DFT results

* InGaZnO₄ (amorphous), Ga atom (bonded to 4 O; 3.30 Å from the defect) at an O vacancy (charge 0; the missing O was bonded to 3 In and 1 Ga; nearest metals In at 1.8 Å, In at 2.0 Å, In at 2.2 Å, Ga at 2.4 Å and Ga at 3.3 Å): r2SCAN meta-GGA (remark: not checked against measurements; a learned potential made the glass; with the core hole its sign may differ) ΔE_B(Ga 1s, initial state) with respect to the pristine-film Ga average -0.16 eV, initial-state gallium 1s core-electron binding energy minus that of the same atom without the defect 0.06 eV